Formula  Space group  Case  Theory  Remark  Result
4H-SiC  P6$_{3}$mc  hafnium on the silicon site (Hf$_{Si}$), 4H polytype, quasi-cubic (k) Si site, neutral, 1e20 defects/cm³  r2SCAN + T-matrix and Boltzmann transport  this method missed its lab check  in-plane (⊥ c) lattice thermal conductivity at room temperature 141 W m-1 K-1; κ$_{L}$ ∥ c at room temperature 121 W m-1 K-1
wurtzite AlN  P63mc  Cl on N's site, neutral, Cl relaxed off the site, 1e20 defects/cm³, averaged over directions  HSE06 (partly with r2SCAN force constants) + T-matrix and Boltzmann transport  the same calculation in r2SCAN missed its lab check; the change in the bonds probably reaches beyond the atoms calculated  lattice thermal conductivity at room temperature with defect scattering from the mass difference only 269 W m-1 K-1; κ$_{L}$ (300 K, defect IFC perturbation only) 95.5 W m-1 K-1
ZnInGaO$_{4}$  R3m  erbium on the gallium site (Er$_{Ga}$), ordered model, neutral, 1e20 defects/cm³, averaged over directions  HSE06 (partly with r2SCAN force constants) + T-matrix and Boltzmann transport  the same calculation in r2SCAN missed its lab check; the real, disordered material conducts heat much less well  lattice thermal conductivity at room temperature with defect scattering from the mass difference only 22.5 W m-1 K-1; κ$_{L}$ (300 K, defect IFC perturbation only) 23.7 W m-1 K-1
MgO  Fm-3m  interstitial Cu, charge +1, no free-carrier scattering  HSE06 (partly with r2SCAN force constants) + T-matrix and Boltzmann transport  the same calculation in r2SCAN missed its lab check on dopants that give free carriers; the defect's scattering is probably a little low; may not be converged in the phonon mesh; rough, as an atom is too loosely held to be harmonic  lattice heat conductivity for 1 × 10¹⁷ defects per cubic centimetre at room temperature 54.8 W m-1 K-1; lattice thermal conductivity κ$_{L}$ (300 K, 1e18 defects/cm³) 54.1 W m-1 K-1; 300 K lattice thermal conductivity at a defect density of 1E19 cm-3 49.8 W m-1 K-1; phonon thermal conductivity at room temperature and a defect density of 1 × 10²⁰ cm⁻³ 33.7 W m-1 K-1; lattice part of the thermal conductivity at room temperature with 1 × 10²¹ defects per cm³ 12.2 W m-1 K-1
Ge  -  substitutional zirconium atom (Zr$_{Ge}$), neutral, Zr relaxed off the site, 1e20 defects/cm³  r2SCAN + T-matrix and Boltzmann transport  this method missed its lab check  lattice thermal conductivity κ$_{L}$ at room temperature for a boundary mean free path of 20 nm 5.85 W m-1 K-1; lattice thermal conductivity κ$_{L}$ at room temperature for a boundary mean free path of 100 nm 10.0 W m-1 K-1; lattice thermal conductivity κ$_{L}$ at room temperature for a boundary mean free path of 1000 nm 15.6 W m-1 K-1
zincblende Ge$_{0.5}$Si$_{0.5}$  -  zinc on the silicon site (Zn$_{Si}$), ordered model, charge -2, no free-carrier scattering, 1e20 defects/cm³  r2SCAN + T-matrix and Boltzmann transport  this method missed its lab check on dopants that give free carriers; the real, disordered material conducts heat much less well  lattice thermal conductivity κ$_{L}$ at room temperature for a boundary mean free path of 20 nm 7.95 W m-1 K-1; lattice thermal conductivity κ$_{L}$ at room temperature for a boundary mean free path of 100 nm 16.7 W m-1 K-1; lattice thermal conductivity κ$_{L}$ at room temperature for a boundary mean free path of 1000 nm 32.4 W m-1 K-1
zinc-blende InP  F-43m  As on P's site, neutral, 1e20 defects/cm³  PBEsol (partly with r2SCAN force constants) + T-matrix and Boltzmann transport  the same calculation in r2SCAN missed its lab check  lattice thermal conductivity κ$_{L}$ at room temperature for a boundary mean free path of 20 nm 4.28 W m-1 K-1; lattice thermal conductivity κ$_{L}$ at room temperature for a boundary mean free path of 100 nm 10.3 W m-1 K-1; lattice thermal conductivity κ$_{L}$ at room temperature for a boundary mean free path of 1000 nm 22.1 W m-1 K-1
diamond (C)  -  silicon interstitial defect (Si$_{i}$), charge -1, 1 unpaired electron, no free-carrier scattering, 1e20 defects/cm³  PBEsol (partly with r2SCAN force constants) + T-matrix and Boltzmann transport  the same calculation in r2SCAN missed its lab check on dopants that give free carriers; leaves out scattering by the defect's spin or reorientation; from a small supercell, whose images affect the defect strongly  lattice thermal conductivity κ$_{L}$ at room temperature for a boundary mean free path of 20 nm 58.4 W m-1 K-1; lattice thermal conductivity κ$_{L}$ at room temperature for a boundary mean free path of 100 nm 143 W m-1 K-1; lattice thermal conductivity κ$_{L}$ at room temperature for a boundary mean free path of 1000 nm 263 W m-1 K-1
bixbyite In$_{2}$O$_{3}$  -  zinc interstitial defect (Zn$_{i}$), charge +2, no free-carrier scattering, 1e20 defects/cm³  HSE06 (partly with r2SCAN force constants) + T-matrix and Boltzmann transport  the same calculation in r2SCAN missed its lab check on dopants that give free carriers; the defect's scattering is probably a little low  κ$_{L}$ (300 K, massless defect, IFC perturbation only) 9.40 W m-1 K-1
baddeleyite (ZrO$_{2}$)  -  hydrogen on the oxygen site (H$_{O}$), threefold O site, charge +1, no free-carrier scattering, 1e20 defects/cm³, averaged over directions  r2SCAN + T-matrix and Boltzmann transport  this method missed its lab check on dopants that give free carriers; the defect's scattering is probably a little low; the host's anharmonic force constants fit less well than usual  lattice thermal conductivity κ$_{L}$ at room temperature for a boundary mean free path of 20 nm 4.95 W m-1 K-1; lattice thermal conductivity κ$_{L}$ at room temperature for a boundary mean free path of 100 nm 7.21 W m-1 K-1; lattice thermal conductivity κ$_{L}$ at room temperature for a boundary mean free path of 1000 nm 9.38 W m-1 K-1
beta-Si3N4  P63/m  C on Si's site, charge -2, C relaxed off the site, no free-carrier scattering, 1e20 defects/cm³  PBEsol (partly with r2SCAN force constants) + T-matrix and Boltzmann transport  the same calculation in r2SCAN missed its lab check on dopants that give free carriers; the defect's scattering is probably a little low; this method makes the pure crystal's conductivity far too high  in-plane (⊥ c) lattice thermal conductivity at room temperature 71.9 W m-1 K-1; κ$_{L}$ ∥ c at room temperature 130 W m-1 K-1
GaP  -  tantalum on the gallium site (Ta$_{Ga}$), neutral, 2 unpaired electrons, 1e20 defects/cm³  r2SCAN + T-matrix and Boltzmann transport  this method missed its lab check; leaves out scattering by the defect's spin or reorientation  lattice thermal conductivity at room temperature with defect scattering from the mass difference only 37.3 W m-1 K-1; κ$_{L}$ (300 K, defect IFC perturbation only) 67.7 W m-1 K-1
zinc-blende GaSb  F-43m  Sn on Ga's site, charge +1, no free-carrier scattering, 1e20 defects/cm³  HSE06 (partly with r2SCAN force constants) + T-matrix and Boltzmann transport  the same calculation in r2SCAN missed its lab check on dopants that give free carriers; the defect's scattering is probably a little low  κ$_{L}$ (300 K, defect IFC perturbation only) 37.9 W m-1 K-1
cubic BAs  -  antimony on the boron site (Sb$_{B}$), charge +1, 1 unpaired electron, no free-carrier scattering  PBEsol (partly with r2SCAN force constants) + T-matrix and Boltzmann transport  the same calculation in r2SCAN missed its lab check on dopants that give free carriers; leaves out scattering by the defect's spin or reorientation; rough, as it's largely extrapolated to long waves; from a small supercell, whose images affect the defect strongly  lattice part of the thermal conductivity at room temperature with 1 × 10²¹ defects per cm³ 28.3 W m-1 K-1
wurtzite GaN  P63mc  Mn on Ga's site, neutral, 4 unpaired electrons, 1e20 defects/cm³, averaged over directions  PBEsol (partly with r2SCAN force constants) + T-matrix and Boltzmann transport  the same calculation in r2SCAN missed its lab check; leaves out scattering by the defect's spin or reorientation; from a small supercell, whose images affect the defect strongly; sensitive to a small gap between the defect's levels  lattice thermal conductivity at room temperature with defect scattering from the mass difference only 206 W m-1 K-1; κ$_{L}$ (300 K, defect IFC perturbation only) 129 W m-1 K-1
zincblende AlP  F$\bar{4}$3m  chlorine on the phosphorus site (Cl$_{P}$), charge +2, no free-carrier scattering  HSE06 (partly with r2SCAN force constants) + T-matrix and Boltzmann transport  the same calculation in r2SCAN missed its lab check on dopants that give free carriers; the defect's scattering is probably a little low  lattice heat conductivity for 1 × 10¹⁷ defects per cubic centimetre at room temperature 105 W m-1 K-1; lattice thermal conductivity κ$_{L}$ (300 K, 1e18 defects/cm³) 101 W m-1 K-1; 300 K lattice thermal conductivity at a defect density of 1E19 cm-3 86.2 W m-1 K-1; phonon thermal conductivity at room temperature and a defect density of 1 × 10²⁰ cm⁻³ 50.4 W m-1 K-1; lattice part of the thermal conductivity at room temperature with 1 × 10²¹ defects per cm³ 17.4 W m-1 K-1